Simulation summary

LaCo$_{5}$ (space group Cmmm) / DFT (r2SCAN) / minimum Co–Co interatomic distance: 2.41 Å / nearest-neighbour La–Co distance: 2.94 Å